Calculated properties

MACE-MPA-0 (machine-learned potential) run on SnCdO2 in #99 (remark: doubtful: it includes the strain energy of another functional's geometry) finished: formation energy = -1.11 eV/atom
DFT (PBEsol) run on Zr2CN in #123, P4/mmm chemical order, 67% hetero-pairs finished: calculated band gap = 0.00 eV
SevenNet-0+D3(BJ) (machine-learned potential) run on orthorhombic dicalcium silicide in #62, uniaxially strained by -3% along [010] finished: volume = 26.2 Å³/atom
DFT-LDA run on WMo3N4 in P-6m2, +3% uniaxial strain along [1-100] finished: lattice constant a = 2.884 Å, lattice constant c = 11.21 Å, density = 11.06 g/cm³, mean distance to the nearest neighbour = 2.136 Å, shortest distance from W to its first shell of neighbours = 2.118 Å, longest distance from W to its first shell of neighbours = 2.141 Å